Task: estimate the HSE06 result for a neutral vacant Sc site (Va_{Sc}) (4-fold site) in MgYSc4Se8 (R3m) (28-atom cell).
Answer: density of states N(E) averaged over approximately EF ± 0.4 eV 0.247 states/eV per atom